Simulation summary

| Crystal | Symmetry | Case | Theory | Remark | Result |
|---|---|---|---|---|---|
| MoSi2 | #139 | freestanding 0.59-nm-thick (101)-oriented thin film, atomic layers: 6, termination: Si on Mo (both surfaces), as-cut outer layer spacing: 0.99 Å, adsorbate: N (ordered, top surface), coverage: 7.4 atoms/nm² | r2SCAN meta-GGA | this method missed its lab check on elements' work functions; partly reconstructed from the ideal cut; magnetic here, unlike the bulk, perhaps spuriously | electron work function W, mean of the top and bottom sides 4.85 eV |
| RhSi | #62 | unsupported nanowire of diameter 0.94 nm with its axis along [100], made, 28 atoms per unit cell, composition Rh14Si14 | PBEsol on rescaled r²SCAN geometries | this method missed its lab check on elements' work functions; partly reconstructed from the ideal cut | work function 4.70 eV |